hafnium zirconate (HfZrO₄) in Pc, no. 7, substitutional Ag on the Hf site, polar orthorhombic phase, Hf and Zr in alternate (001) planes, charge 0, spin 1/2, about C1 symmetry, nucleus: Hf with 7 O at 2.09 to 2.25 Å, 3.79 Å from the atom with the most spin | DD-PBE0 on HSE06 geometries (remark: hardly checked against measurements for such a metal; the isotropic part lacks core polarization) | isotropic ¹⁷⁷Hf hyperfine coupling a: -8.14 MHz | axial ¹⁷⁷Hf hyperfine coupling b (A∥ = a + 2b): 0.87 MHz
monoclinic hafnium(IV) oxide, defect pair of substitutional In on the Hf site and substitutional Lu on the Hf site, charge -1, spin 1/2, about C1 symmetry, nucleus: Hf with 7 O at 2.05 to 2.21 Å, 2.1 Å from the atom with the most spin | r²SCAN on HSE06 geometries (remark: this charge is never the stable one; the isotropic part lacks core polarization) | isotropic ¹⁷⁷Hf hyperfine coupling a: -20.9 MHz | axial ¹⁷⁷Hf hyperfine coupling b (A∥ = a + 2b): -0.69 MHz
hafnon (hafnium(IV) silicate), defect pair of substitutional P on the Si site and a Si monovacancy, charge 0, spin 1/2, about C1 symmetry, nucleus: Hf with 8 O at 1.94 to 2.39 Å, 4.29 Å from the atom with the most spin | DD-PBE0 on HSE06 geometries (remark: the isotropic part lacks core polarization) | isotropic ¹⁷⁷Hf hyperfine coupling a: 5.99 MHz | axial ¹⁷⁷Hf hyperfine coupling b (A∥ = a + 2b): 0.58 MHz